Calculated properties

formula	system	functional	result
second transition state in the aqueous cleavage of the Ge-H bond of GeH2(SiH3)-H (a cluster model of SiGe) by OH⁻ with N(CH3)4⁺	3 further explicit waters, etchant at 1 mol/L, its parts already together, direct path with no adduct; at this point: H transfer	ωB97M-V/SMD//B3LYP-D4	IAO partial charge of the central Ge 0.63 e; IAO charge q(H) of the leaving atom -0.52 e
third intermediate in the aqueous cleavage of the Ge-Ge bond of Ge(OH)2F-GeH3 (a cluster model of germanium) by HF2⁻	3 further explicit waters, etchant at 1 mol/L, associative path; at this point: with the bond broken and a new group on the center	ωB97M-V/SMD//B3LYP-D4	IAO partial charge of the central Ge 1.88 e; IAO charge q(Ge) of the leaving atom -0.34 e